{"compound": "low-density amorphous InGaZnO₄ (4.75 g/cm³)", "system": "Ga atom (neighbours O at 1.81, 1.87, 1.90 and 1.93 Å; nearest metal Zn at 2.94 Å; 3.75 Å from the defect) at an O vacancy (charge +2; the missing O was bonded to 1 In and 2 Ga; nearest metals In at 2.0 Å, Ga at 2.7 Å, Ga at 3.0 Å, Ga at 3.2 Å and Ga at 3.7 Å)", "method": "r²SCAN", "remark": "not checked against measurements; a learned potential made the glass; includes a lasting rearrangement of the glass; without the cell's charged background, about 0.2 eV higher per unit of positive charge; with the core hole its sign may differ", "Ga 1s XPS binding energy shift (initial-state approximation) referenced to the mean of all Ga sites in the defect-free film [eV]": 0.02, "initial-state chemical shift of the Ga 1s XPS binding energy from the same atom's defect-free value [eV]": 0.16}